First-principles data

## SrInGeH in P3m1
r2SCANh results
ΔE_f: -0.51 eV per atom

## Li2CaMgN2 in I-42d
r2SCAN results
ΔE_f: -0.73 eV per atom

## potassium tetrafluorocuprate(II) in Cmce, orthorhombic
r2SCAN+rVV10 results
ΔE_f: -2.59 eV per atom

## LiMnP in Imma
r2SCAN results
ΔE_f: -0.75 eV per atom

## CuBe2F6 in C2/c, monoclinic
r2SCAN results
ΔE_f: -2.87 eV per atom

## TiRuRhGe in F-43m
r2SCAN results
ΔE_f: -0.69 eV per atom

## L12 LuAl3 in Pm-3m, cubic
r2SCAN results
ΔE_f: -0.45 eV per atom

## Ca2Mn2AsCl5 in R-3m
r2SCAN+U+rVV10 results
ΔE_f: -1.88 eV per atom

## Sc4Ta3N5 in P-3m1
PBEsol results
ΔE_f: -1.64 eV per atom

## NiMnFeO4 in Imma, orthorhombic
r2SCAN+U results
ΔE_f: -1.68 eV per atom

## CsGa25Ge23Te24 in R3, rhombohedral
r2SCAN+rVV10 results
ΔE_f: -0.28 eV per atom

## CeBeSi2 in Cmcm
r2SCAN results
ΔE_f: -0.48 eV per atom

## NaTlTc2O8 in I-4, tetragonal
r2SCAN results
ΔE_f: -1.60 eV per atom

## ScNiP in P-6m2, hexagonal
r2SCAN results
ΔE_f: -1.26 eV per atom

## Fe4SiP3 in Pm, monoclinic, spin polarisation off
r2SCAN results
ΔE_f: -0.33 eV per atom

## Li2Fe5O8 in C2/m, monoclinic
r2SCAN results
ΔE_f: -1.70 eV per atom

## CaAu4Al8 in I4/mmm
r2SCAN results
ΔE_f: -0.33 eV per atom

## CrAlGe in Fdd2, orthorhombic
PBE results
ΔE_f: -0.10 eV per atom

## V3W2Os3 in R-3m, rhombohedral
r2SCAN results
ΔE_f: -0.17 eV per atom

## RuOF in Pmn21, orthorhombic
r2SCAN results
ΔE_f: -1.39 eV per atom

## BaMnSn in P4/nmm, tetragonal
r2SCAN+rVV10 results
ΔE_f: -0.55 eV per atom

## SrIrP in P213, cubic
r2SCAN results
ΔE_f: -1.13 eV per atom

## yttrium borate in Pnma, orthorhombic
r2SCAN results
ΔE_f: -3.33 eV per atom

## magnesium tetraphosphide in C2/c, monoclinic
r2SCAN+rVV10 results
ΔE_f: -0.33 eV per atom

## Ce3Te in Pm-3m
PBE results
ΔE_f: -0.61 eV per atom

## Ni5H in I4/m, tetragonal
r2SCAN results
ΔE_f: 0.04 eV per atom

## Ac2AlTiO6 in R-3
r2SCAN+U results
ΔE_f: -3.62 eV per atom

## RbAg2EuTe4 in P4mm
r2SCAN+rVV10 results
ΔE_f: -0.84 eV per atom

## HfVCN in P4/nmm, tetragonal
r2SCAN results
ΔE_f: -1.19 eV per atom

## ScTiFe4 in F-43m, cubic
r2SCAN results
ΔE_f: -0.21 eV per atom

## KMnPO4·H2O in Pmn21, orthorhombic
r2SCAN+U+rVV10 results
ΔE_f: -2.07 eV per atom

## ScHSe in P-6m2, hexagonal
r2SCAN+rVV10 results
ΔE_f: -1.45 eV per atom